Computed values

r²SCAN gives MgCrPt2 [P4/mmm] a density of 12.77 g/cm³, an energy above competing phases of 79 meV/atom, a cohesive energy of 4.75 eV/atom and a states at Fermi level of 0.52 per eV per atom.
r2SCAN+rVV10 predicts that ZrBr3 [P6_3/mcm, hexagonal] has a binding energy of chains of 130 meV/Å and a binding energy of chains without the dispersion term of 28 meV/Å.
r²SCAN predicts that Ni2Pt [C2/m] has a formation energy of -0.03 eV per atom.
r2SCAN+rVV10 predicts that the (10-14) surface of CsYTe2 [R-3m] has a semilocal ionisation energy of 4.43 eV and a semilocal electron affinity of 2.87 eV.
r2SCAN+rVV10 predicts that ZrNb2S7 [P2_1/m, monoclinic] has a bulk modulus of 45 GPa.
r²SCAN predicts that ordered Rb0.25K0.75Sc9Zr4O2 [P-6m2, hexagonal] has a volume of 21.8 Å³ per atom.
HSEsol predicts that CdAs2 [I4_122, tetragonal] has a calculated band gap of 0.93 eV. Experiment gives it a band gap of 1.0 eV (approximate value, crystalline).
r2SCAN+rVV10 gives MgBeTe2 [I-42d, tetragonal] a density of 4.37 g/cm³, an energy above competing phases of 38 meV/atom and a cohesive energy of 3.38 eV/atom.